Simulation summary

Sr3Al3Ge2SbO14 (space group P321), at 300 K by r²SCAN -> median heat-carrier MFP 11 nm, thermal-conductivity-weighted median phonon group velocity 2.7 km s⁻¹, median heat-carrier lifetime 4.0 ps
ZrSnO4 (space group C2/c), at 600 K by r²SCAN -> median heat-carrier MFP 10 nm, thermal-conductivity-weighted median phonon group velocity 3.4 km s⁻¹, median heat-carrier lifetime 2.6 ps
Mn2TiS4 (space group C2/m), at 300 K by r²SCAN -> median heat-carrier MFP 13 nm, thermal-conductivity-weighted median phonon group velocity 2.9 km s⁻¹, median heat-carrier lifetime 4.5 ps
Sr2Al(CO3)F5 (space group P21/c), at 300 K by r²SCAN -> median heat-carrier MFP 21 nm, thermal-conductivity-weighted median phonon group velocity 2.8 km s⁻¹, median heat-carrier lifetime 6.4 ps
Sr6YSc(BO3)6 (space group R-3), at 300 K by r²SCAN -> median heat-carrier MFP 13 nm, thermal-conductivity-weighted median phonon group velocity 2.9 km s⁻¹, median heat-carrier lifetime 3.9 ps
TiMnIrSn (space group F-43m), at 300 K by r²SCAN -> median heat-carrier MFP 25 nm, thermal-conductivity-weighted median phonon group velocity 2.4 km s⁻¹, median heat-carrier lifetime 9.0 ps
Na5AuO4 (space group C2/m), at 300 K by r²SCAN -> median heat-carrier MFP 30 nm, thermal-conductivity-weighted median phonon group velocity 2.7 km s⁻¹, median heat-carrier lifetime 11 ps
Ag6GeO4(SeO4) (space group I41/amd), at 300 K by r²SCAN -> median heat-carrier MFP 8.3 nm, thermal-conductivity-weighted median phonon group velocity 1.6 km s⁻¹, median heat-carrier lifetime 4.7 ps
Pa2N3Cl (space group C2/m), at 600 K by r2SCAN+rVV10 -> median heat-carrier MFP 17 nm, thermal-conductivity-weighted median phonon group velocity 2.4 km s⁻¹, median heat-carrier lifetime 6.5 ps
Zn3Ga2Se6 (space group R3), at 300 K by r²SCAN -> median heat-carrier MFP 130 nm, thermal-conductivity-weighted median phonon group velocity 2.1 km s⁻¹, median heat-carrier lifetime 58 ps
ruarsite (RuAsS) (space group P21/c), at 600 K by r²SCAN -> median heat-carrier MFP 51 nm, thermal-conductivity-weighted median phonon group velocity 3.6 km s⁻¹, median heat-carrier lifetime 12 ps
AuGaO2 (space group R-3m), at 600 K by r²SCAN -> median heat-carrier MFP 22 nm, thermal-conductivity-weighted median phonon group velocity 2.8 km s⁻¹, median heat-carrier lifetime 8.5 ps